Calculated properties

crystal & space group & case & functional & result \\
\hline
Ti2GeO6 & P-31m, no. 162 & - & r²SCAN & elastic shear modulus 142 GPa; elastic modulus 357 GPa \\
Bi3Se4 & R-3m, no. 166 & - & r²SCAN & net magnetic moment μ 0.0 μB/atom \\
NbV2B4 & Immm & (015) surface & r²SCAN & E_vac − E_F 4.6 eV \\
BiAl2Sb(210) & P-4m2, no. 115 & - & r2SCAN+rVV10 & surface energy per unit area 0.8 J m-2 \\